Simulation summary

Compound, Space group, Case, Theory, Computed largest spacing between adjacent energy levels near the Fermi level [eV], Computed energy of the lowest unoccupied state relative to the highest occupied state [eV], Total spin magnetic moment of the cell [μ_B], Largest local spin magnetic moment μ_spin [μ_B]
W2GaCuO8, "P2, No. 3", "N-for-O substitution (N(O)) (site 3 of 4), N doping level: 12.5%", PBE0, 3.800, 3.800, 1, 0.744